formula	space group	case	functional	remark	result
α-cristobalite SiO2(101) with 4.9 single silanols per nm²	-	band of the Si-O stretch of OH bonded to Si (mixed with the bend of OH bonded to Si; motion of the slab's own bonds; the lower in wavenumber of 2 such; one mode per cell) at the reacting site after the step O-SiMe3* + AlMe3 → O-AlMe2* + SiMe4 (earlier: SiMe3(NMe2) binds at O-H and loses NMe2 as HNMe2), 1.6 nm² cell	rev-vdW-DF2	such values missed their lab check in r2SCAN+rVV10; the product may have lower forms	harmonic wavenumber 909 cm⁻¹
clean (-111) surface of HfO2 in the monoclinic phase	-	gain peak (mostly the antisymmetric deformation of CH3 bonded to N; the lower in wavenumber of 2 such) in the infrared difference spectrum (after less before, reacting groups only, field normal to the surface, 20 cm-1 line width) of the step SiMe2(NMe2)2 → SiMe2(NMe2)* + NMe2*, 1.3 nm² surface cell	r2SCAN+rVV10	such values missed their lab check in r2SCAN+rVV10; the product may have lower forms	harmonic wavenumber 1470 cm⁻¹
amorphous Al2O3 with 7.2 OH/nm²	-	band of the bend of OH bonded to Al (mixed with the antisymmetric Al-O stretch of OH bonded to three Al; the lower in wavenumber of 2 such; one mode per cell) at the reacting site before the step O-H* + HfCl4 → O-HfCl3* + HCl, 1.1 nm² surface cell	rev-vdW-DF2	such values missed their lab check in r2SCAN+rVV10; one small patch, and a learned potential made the glass; other bonds also changed, which the equation doesn't show; less sure, as it couples to atoms that were held	harmonic wavenumber 653 cm⁻¹
β-Si3N4(0001) with NH2 and NH coverages of 6.0 and 6.0 nm⁻²	-	band of the symmetric C-H stretch of CH3 bonded to N (mixed with the C-H stretch of CH3 bonded to N; 2 modes per cell) at the reacting site after the step N-H* + Mo(NtBu)2(NMe2)2 → N-Mo(NtBu)2(NMe2)* + HNMe2, 1.5 nm² surface cell	DFT-PBEsol	such values missed their lab check in r2SCAN+rVV10; the product may have lower forms	intensity-weighted band center in the harmonic approximation 2863 cm⁻¹
(0001)-oriented hexagonal La2O3 with a hydroxylated surface (OH coverage: 10.0 nm⁻²)	-	band of the antisymmetric deformation of CH3 bonded to Si (6 modes per cell) at the reacting site after the step O-H* + SiMe3(NMe2) → O-SiMe3* + HNMe2, 1.2 nm² surface cell	rev-vdW-DF2	such values missed their lab check in r2SCAN+rVV10; one of several forms of this termination; the product may have lower forms	intensity-weighted band center in the harmonic approximation 1404 cm⁻¹
GaN	-	complex formed by gallium-site lithium and gallium-site manganese, charge -2, Cs symmetry, local vibrational mode: the 2nd highest of 8, in a phonon gap	HSE06 at r2SCAN's lattice	its lab check passed, but had no case like this	harmonic wavenumber 514 cm⁻¹
hydrogen-terminated silicon (100)-(2×1) with one hydrogen atom at each end of every dimer	-	gain peak (mostly the antisymmetric C-H stretch of CH3 bonded to O) in the infrared difference spectrum (after less before, reacting groups only, field normal to the surface, 20 cm-1 line width) of the step Si-H* + Hf(OMe)4 → Si-Hf(OMe)3* + MeOH, 1.2 nm² surface cell	r2SCAN+rVV10	the product may have lower forms	harmonic wavenumber 3059 cm⁻¹
cubic Y2O3	Ia-3, #206	complex formed by a hydrogen interstitial defect and interstitial oxygen, charge -1, C1 symmetry, local vibrational mode: the highest of 5, mainly a stretch of O-H	RPBE at r2SCAN's lattice	rough, as the stretch pulls hard on its neighbours	harmonic wavenumber 2600 cm⁻¹
zinc-blende GaAs	F-43m	B on Ga's site next to a vacancy of As, charge +1, Cs symmetry, local vibrational mode: the 2nd highest of 3	HSE06 at r2SCAN's lattice	-	harmonic wavenumber for a supercell of 64 lattice sites with single-k-point sampling 617 cm⁻¹
bare Ru(0001)	-	band of the up-and-down vibration of H bonded to three Ru (mixed with the in-plane vibration of H bonded to three Ru; one mode per cell) at the reacting site before the step SiH3* → SiH2* + H* (earlier: SiH4 dissociates at its bond to H), 1.0 nm² cell	r2SCAN+rVV10	such values missed their lab check in r2SCAN+rVV10; other bonds also changed, which the equation doesn't show	harmonic wavenumber 1305 cm⁻¹; ν̃_harm with H replaced by ²H 926 cm⁻¹
OH-terminated monoclinic ZrO2(001) (7.5 bridging OH nm⁻²)	-	band of the bend of OH bonded to two Zr (the 3rd highest in wavenumber of 4 such; 3 modes per cell) at the reacting site after the step O-H* + MoO2Cl2 → O-MoO2Cl* + HCl, 1.1 nm² surface cell	DFT-PBEsol	such values missed their lab check in r2SCAN+rVV10; the product may have lower forms	intensity-weighted band center in the harmonic approximation 754 cm⁻¹
amorphous InGaZnO4 with 6.9 OH/nm²	-	band of the bend of OH bonded to Ga and In (the higher in wavenumber of 2 such; one mode per cell) at the reacting site before the step O-H* + O-MoO2Cl* → (O)2MoO2* + HCl (earlier: MoO2Cl2 binds at O-H and loses Cl as HCl), 1.2 nm² surface cell	r2SCAN+rVV10	such values missed their lab check in r2SCAN+rVV10; one small patch, and a learned potential made the glass	harmonic wavenumber 1107 cm⁻¹; ν̃_harm with H replaced by ²H 815 cm⁻¹
Mo(110), with half a layer of O in threefold hollows (2×1)	-	band of the bend of NH bonded to two Mo and N (the higher in wavenumber of 2 such; one mode per cell) at the reacting site after the step N2H4 → NHNH2* + H* (N2H4 dissociates at a bond to H), 1.1 nm² cell	r2SCAN+rVV10	such values missed their lab check in r2SCAN+rVV10; the product may have lower forms	harmonic wavenumber 1365 cm⁻¹; ν̃_harm with H replaced by ²H 1083 cm⁻¹
hydroxylated wurtzite ZnO(0001) (5.6 bridging OH/nm²)	-	band of the bend of OH bonded to Mo and Zn (mixed with the Mo-O stretch of OH bonded to Mo and Zn; the lower in wavenumber of 2 such; one mode per cell) at the reacting site after the step O-H* + MoO2Cl2 → O-MoO2Cl* + HCl, 1.1 nm² surface cell	rev-vdW-DF2	such values missed their lab check in r2SCAN+rVV10; the slab has an unscreened polarization field; the product may have lower forms	harmonic wavenumber 504 cm⁻¹
β-Ga2O3	C2/m, #12	complex formed by gallium-site calcium and oxygen-site nitrogen, charge +3, at a 6-fold site of Ga and a 3-fold site of O, C1 symmetry, local vibrational mode: the highest of 2	DFT-r2SCAN	its lab check passed, but had no case like this	harmonic wavenumber 1080 cm⁻¹; harmonic LVM frequency (defect nitrogen as ¹⁵N instead of ¹⁴N) 1059 cm⁻¹
α-quartz GeO2	P3121, #152	complex formed by oxygen-site nitrogen and germanium-site phosphorus, charge 0, C1 symmetry, local vibrational mode: the 3rd highest of 7, shared by the defect's P and N, in a phonon gap	PBEsol at r2SCAN's lattice	its lab check passed, but had no case like this	harmonic wavenumber 708 cm⁻¹
tungstenite (WS2)	P63/mmc, #194	sulfur-site carbon, 2H polytype, at the measured lattice, charge -1, C3v symmetry, local vibrational mode: the 2nd highest of 2	RPBE	-	harmonic wavenumber 608 cm⁻¹